rhombohedral MnCr2GeSe6 in R3, no. 146 by DFT-PBEsol → magnetization M 0.90 μB per atom